Q: What does PBEsol give for Au2Ag4In3Sn (Amm2) (remark: doubtful: the cell and its end members may not have kept one structure)?
A: The energy of mixing from AuAg2In2 and AuAg2Sn2 in the I4mm structure is 9.449 meV/atom.